DFT results

transition-state theory on r2SCAN+rVV10 predicts that the reaction HfCp(NMe2)3 → Hf(C5H5)(NMe2)2* + NMe2* (HfCp(NMe2)3 = (cyclopentadienyl)tris(dimethylamido)hafnium) at a full inhibitor layer of octylphosphonic acid (bound by OctPO3H2 → PC8H18O3* + ½ H2; 5.4 per nm²) on pristine W(110) (1.48 nm² supercell, gas pressure 10 Pa) (remark: not checked against measurements; a structure isn't fully relaxed; a surface atom is drawn up, over an unknown barrier; from a constrained structure, not a true saddle; its electronic state is in doubt; with estimated vibrations) has a log10(A / s⁻¹) for the reaction from the adsorbed state at 250 °C of 8.2 and a log10 of the forward rate constant from the adsorbed state (s⁻¹) at 250 °C of -124.8.
transition-state theory on r2SCAN+rVV10 gives the reaction O-[C4H12NSi]* + HfCp(OMe)3 → O-Hf(C5H5)(OMe)2* + [C4H12NSi]OMe (HfCp(OMe)3 = (cyclopentadienyl)trimethoxohafnium) at a full inhibitor layer of bis(dimethylamino)dimethylsilane (bound by SiMe2(NMe2)2 + H* → SiC4H12N* + C2H7N; 1.7 per nm²), less one molecule per cell, on amorphous HfO₂ surface bearing 6.7 OH groups per nm² (1.19 nm² supercell, gas pressure 10 Pa) (remark: not checked against measurements; one patch of a glass that a learned potential made; with estimated vibrations) a log10(A / s⁻¹) for the reaction from the adsorbed state at 250 °C of 13.1 and a log10 of the forward rate constant from the adsorbed state (s⁻¹) at 250 °C of -5.8.
transition-state theory on r2SCAN+rVV10 predicts that the reaction Et2S → C2H5S* + C2H5* (Et2S = diethyl sulfide) on pristine Mo(110) (1.12 nm² supercell, gas pressure 10 Pa) (remark: this method missed its lab check on sticking probabilities; with estimated vibrations) has a log10(A / s⁻¹) for the reaction from the adsorbed state at 250 °C of 13.2 and a log10 of the forward rate constant from the adsorbed state (s⁻¹) at 250 °C of 6.6.
transition-state theory on r2SCAN+rVV10 predicts that the reaction RuCpEt(CO)2 → Ru(C5H5)Et(CO)* + CO (RuCpEt(CO)2 = dicarbonyl(cyclopentadienyl)(ethyl)ruthenium) on β-Si3N4(0001) with 6.0 OH and 6.0 NH per nm² (1.50 nm² cell, gas at 10 Pa) (remark: this method missed its lab check on sticking probabilities; the slab has a lower form; with estimated vibrations) has a log10(A / s⁻¹) for the reaction from the adsorbed state at 250 °C of 12.5 and a log10 of the forward rate constant from the adsorbed state (s⁻¹) at 250 °C of -7.9.
transition-state theory on r2SCAN+rVV10 predicts that the reaction O-[C3H9Si]* + Hf(OiPr)4 → O-Hf(OiPr)3* + [C3H9Si]OiPr (Hf(OiPr)4 = tetraisopropoxohafnium) at a full inhibitor layer of (dimethylamino)trimethylsilane (bound by SiMe3(NMe2) + H* → SiC3H9* + C2H7N; 2.8 per nm²) on amorphous SiO2 with 4.1 OH per nm² (1.45 nm² cell, gas at 10 Pa) (remark: not checked against measurements; an unconfirmed saddle; one patch of a glass that a learned potential made; the slab has a lower form; with estimated vibrations) has a log10(A / s⁻¹) for the reaction from the adsorbed state at 250 °C of 9.6 and a log10 of the forward rate constant from the adsorbed state (s⁻¹) at 250 °C of -10.2.
transition-state theory on r2SCAN+rVV10 predicts that the reaction O-H* + MoCl5 → O-MoCl4* + HCl at a full inhibitor layer of CF3COOH (bound by CF3COOH + OH* → C2O2F3* + H2O; 3.6 per nm²), less one molecule per cell, on amorphous Al₂O₃ surface bearing 7.2 OH groups per nm² (1.11 nm² supercell, gas pressure 10 Pa) (remark: not checked against measurements; one patch of a glass that a learned potential made; the slab has a lower form; with estimated vibrations) has a log10(A / s⁻¹) for the reaction from the adsorbed state at 400 °C of 13.2.
transition-state theory on r2SCAN+rVV10 gives the reaction [C2H3O2]* + MoO2Cl2 → Cl* + [C2H3O2]MoO2Cl* at a full inhibitor layer of acetic acid (bound by AcOH → C2H3O2* + ½ H2; 6.7 per nm²) on pristine Cu(111) (1.48 nm² supercell, gas pressure 10 Pa) (remark: not checked against measurements; from a constrained structure, not a true saddle; the top may be a constrained point on the way into the layer; with estimated vibrations) a log10(A / s⁻¹) for the reaction from the adsorbed state at 400 °C of 13.3 and a log10 of the forward rate constant from the adsorbed state (s⁻¹) at 400 °C of 9.7.
transition-state theory on r2SCAN+rVV10 predicts that the reaction aniline → NHPh* + H* (by N-H scission, on the surface's metal atoms) on Ru(0001) with O adatoms occupying 25% of the hcp hollow sites in a (2×2) array (1.01 nm² supercell, gas pressure 10 Pa) (remark: this method missed its lab check on sticking probabilities; with estimated vibrations) has a log10(A / s⁻¹) for the reaction from the adsorbed state at 250 °C of 12.6 and a log10 of the forward rate constant from the adsorbed state (s⁻¹) at 250 °C of -0.3.
transition-state theory on r2SCAN+rVV10 gives the reaction Si-H* + MoCl5 → Si-Cl* + MoHCl4 at a full inhibitor layer of butylphosphonic acid (bound by BuPO3H2 + H* → PC4H10O3* + H2; 5.1 per nm²) on Si(100)-(2×1) with two H per dimer, one on each dimer atom (1.18 nm² supercell, gas pressure 10 Pa) (remark: not checked against measurements; a surface atom is drawn up, over an unknown barrier; from a constrained structure, not a true saddle; other bonds change too; with estimated vibrations) a log10(A / s⁻¹) for the reaction from the adsorbed state at 400 °C of 12.4 and a log10 of the forward rate constant from the adsorbed state (s⁻¹) at 400 °C of -10.1.
transition-state theory on r2SCAN+rVV10 predicts that the reaction CoCp2 → Co(C5H5)* + C5H5* (CoCp2 = bis(cyclopentadienyl)cobalt) at a full inhibitor layer of acetylacetone (enol) (bound by Hacac → C5H7O2* + ½ H2; 2.7 per nm²) on bare Co(0001) (1.47 nm² cell, gas at 10 Pa) (remark: not checked against measurements; a structure isn't fully relaxed; a surface atom is drawn up, over an unknown barrier; from a constrained structure, not a true saddle; the inhibitors move aside, over an unknown barrier; with estimated vibrations) has a log10(A / s⁻¹) for the reaction from the adsorbed state at 250 °C of 11.2 and a log10 of the forward rate constant from the adsorbed state (s⁻¹) at 250 °C of -33.3.
transition-state theory on r2SCAN+rVV10 predicts that the reaction [C5H7O2]* + Mo(MeCp)(CO)2(NO) → [C5H7O2]Mo(MeCp)(CO)(NO)* + CO (Mo(MeCp)(CO)2(NO) = dicarbonyl(methylcyclopentadienyl)(nitrosyl)molybdenum) at a full inhibitor layer of acetylacetone (enol) (bound by Hacac → C5H7O2* + ½ H2; 3.4 per nm²) on bare TiN(100) (1.78 nm² cell, gas at 10 Pa) (remark: not checked against measurements; from a constrained structure, not a true saddle; its electronic state is in doubt; with estimated vibrations) has a log10(A / s⁻¹) for the reaction from the adsorbed state at 250 °C of 10.5 and a log10 of the forward rate constant from the adsorbed state (s⁻¹) at 250 °C of -25.2.